DFT results

amorphous HfO2 with 6.7 OH per nm², reaction O-H* + Hf(MeCp)2Me2 → O-Hf(MeCp)2Me* + CH4 (Hf(MeCp)2Me2 = dimethylbis(methylcyclopentadienyl)hafnium) at a full inhibitor layer of butanethiol (bound by BuSH + OH* → C4H9S* + H2O; 3.3 per nm²), less one molecule per cell,, 1.19 nm² cell by HSE06-D3(BJ)//r²SCAN+rVV10 (remark: not checked against measurements; one patch of a glass that a learned potential made) -> transition-state energy referenced to the reactants at infinite separation -0.53 eV, transition-state energy relative to the adsorbed state 0.46 eV, change in transition-state energy due to the inhibitor (inhibited − uninhibited, most favorable site on each) 0.10 eV, energy of the adsorbed products relative to the separated reactants -2.71 eV, ΔE_rxn (separated reactants → separated products) -2.68 eV
transition state of the gas-phase abstraction Ru(EtCp)2 + CH3 → Ru(cyclo[C(CH2CH2)CHCHCHCH])(EtCp) + CH4, doublet PES by ωB97X-D3(BJ) -> imaginary frequency magnitude 1802 cm-1, Σq_Hirshfeld (atoms of reactant 1) 0.02 e, spin density summed over the first reactant's atoms 0.50
NH2/NH-terminated β-Si3N4(0001) (6.0 and 6.0 nm⁻², respectively), etch step (*N)2Si(OH)2 + HCOOH(g) → (*N)Si(OCHO)(OH)2 + *NH (HCOOH breaking the Si-N back bond; once the site has reacted with 1 H2O; the site also has a dative bond to *NH2), 1.50 nm² supercell by HSE06-D3(BJ)//r²SCAN+rVV10 (remark: not checked against measurements; other bonds change too) -> E_rxn at the lowest-energy site found, separated reactants → product -1.31 eV
outward H diffusion at stepped Mo(321), the most weakly bound atom of an adsorbed layer of 14.4 H atoms/nm² (8 per cell), with the others left on the surface, from its most stable site 2.15 to 4.3 Å deep to that up to 2.15 Å deep, no tunneling by r²SCAN+rVV10 + harmonic transition-state theory on rescaled rev-vdW-DF2 geometries and vibrations (remark: not checked against measurements) -> rate constant at 200 °C expressed as log₁₀(k/s⁻¹) 10.4, rate constant at 300 °C expressed as log₁₀(k/s⁻¹) 10.9, rate constant at 400 °C expressed as log₁₀(k/s⁻¹) 11.3
amorphous InGaZnO4 (cooled at 270 K/ps), O atom (bonded to 2 In and 2 Zn; 3.00 Å from the defect) at an O vacancy holding one H (charge -1; as H on metal; the missing O was bonded to 1 In, 1 Ga and 1 Zn; nearest metals Zn at 1.5 Å, Ga at 2.0 Å, In at 2.8 Å, In at 3.2 Å and Ga at 3.3 Å) by LAK on r²SCAN geometries (remark: such values missed their lab check; a learned potential made the glass; it may ionize in a larger cell; metals trap two of the electrons, and in HSE06 such forms are almost never as stable as charge +1) -> ¹⁷O quadrupolar coupling constant C_Q -2.14 MHz
amorphous SiO2 network, one He atom, at rest in the lowest-energy site of one cell, centered 3.03 Å from the nearest atom of the pristine glass, shortest contact He–O 3.04 Å by r²SCAN+rVV10 (remark: a learned potential made the glass) -> He Bader charge -0.01 e, maximum host-atom displacement 0.02 angstrom, strain energy of the glass network 0.00 eV
surface reaction NH3(ads) + O(ads) → NH2(ads) + OH(ads) on Ru(10-11) by RPBE//rev-vdW-DF2 -> activation energy relative to the separately adsorbed reactants 1.02 eV
GaN (0001) growth surface, 2×2, with N adatoms and H surface coverage, neutral As atom on N's site, 1.05 nm² supercell by ωB97M-V//r²SCAN+rVV10 (remark: r2SCAN+rVV10 missed its lab check) -> segregation energy from the sixth atomic layer to an adatom's place (negative if favourable) -3.20 eV, segregation energy from the 6th to the 2nd atomic layer, negative if favorable -3.98 eV, ΔE(6→4), negative when favorable -0.33 eV